Simulation summary

When Ti2Si in P-62m is calculated with HSE06 hybrid DFT, the DOS near EF (about ±0.2 eV) is 0.387 states/eV per atom.
We ran r2SCAN meta-GGA on the (101) face of Al4CuMo in P4/mmm, No. 123 (6.7 Å film) (remark: doubtful: the cells may differ in a second way, such as a distortion that only some of them made, so their differences needn't come from the stated change) and found that its DOS near EF (about ±0.2 eV) is 0.513 states/eV per atom.